Calculated properties

ZrAl4C4 [No. 164], F at an interstitial site; r²SCAN; binding energy for single-F insertion: 1.34 eV; change in cell volume induced by one extra fluorine atom: 7.2 Å^3; change in total magnetization of the cell upon insertion of one F atom: 0.00 μB
Cs3Ca2I2Cl5 [No. 139]; r²SCAN; computed direct band gap: 5.03 eV
SrMgO2 [No. 123]; r²SCAN; shear modulus G: 76 GPa; Young's modulus: 186 GPa
Er2SnTe [No. 141], (101)-oriented surface; r2SCAN+rVV10; surface energy γ: 1.0 J/m2
D8₈ Mn5Si3; r²SCAN; bulk modulus: 147 GPa
Sc15IrC8 [P3m1]; r²SCAN; volumetric mass density: 3.83 g/cm3; formation energy with respect to competing phases: 132 meV/atom; cohesion energy: 5.86 eV/atom; electronic DOS g(EF): 0.48 per eV per atom
NiGe2 [No. 64]; r²SCAN; E_f: -0.1 eV/atom
Sr5Ti5O13 [P-1]; r²SCAN; volumetric mass density: 4.89 g/cm3; formation energy with respect to competing phases: 57 meV/atom; cohesion energy: 6.24 eV/atom; electronic DOS g(EF): 0.20 per eV per atom
NaSb [No. 14]; r2SCAN+rVV10; net spin moment: 0.0 μB/atom
HfTi3N [No. 31], (010)-oriented surface; r²SCAN; ΔE_Cl* (r2SCAN): -3.116 eV
Sr3ZrO5 [I4/mcm]; G0W0 from r2SCAN; computed QP gap at the G0W0 level: 4.71 eV
CaCo2Si3 [No. 63]; r2SCAN+rVV10; computed band gap Eg: 0.0 eV
Sr7Mg16NiP16 [No. 8]; GGA-PBEsol; shear modulus G: 38 GPa; Young's modulus: 93 GPa
NiFeV4O12 [No. 2]; r²SCAN (remark: the magnetic order is undecided); largest site-resolved magnetic moment: 3.27 μB; saturation magnetization: 0.35 T; FM stabilisation energy against the most favourable competing order: -1 meV per magnetic atom
AgTa2Te4 [Pm], (10-1) surface; the study of adsorption in HSE06+D4 (starting from r2SCAN+rVV10's structures) (remark: on one of two sides that nearly tie); CO adsorption energy (HSE06+D4): -1.40 eV
HoCoSi [Pnma], (102) surface, no spin; r²SCAN; surface energy γ: 1.6 J/m2
Sr8Cu7CdF32 [No. 71]; r2SCAN+U; atomic volume: 14 Å3/atom
MoZn3 [No. 221]; r²SCAN; atomic volume: 14 Å3/atom
La2Rh3Ga [R-3m], (10-11) surface; RPA, on RPBE's structures; H adsorption energy (RPA): -0.67 eV
MgB2O4 [No. 14]; HSE; computed band gap Eg: 8.1 eV
Zr6N [No. 162], (20-21)-oriented surface; r2SCAN+rVV10; E_vac − EF: 3.3 eV
ScHf3Zr2 [No. 189]; r²SCAN; atomic volume: 23 Å3/atom
SrY [No. 164]; r²SCAN; largest site-resolved magnetic moment: 0.35 μB; saturation magnetization: 0.10 T; spin polarization ratio at the Fermi energy (absolute value): 51 %; FM stabilisation energy against the most favourable competing order: 7 meV per magnetic atom
Dy3Au3Sb4 [No. 220]; the study of doping limits (r2SCAN, against HSE06's band edges); n-type doping limit below the conduction band minimum: -0.18 eV; p-type doping limit above the VBM: -0.30 eV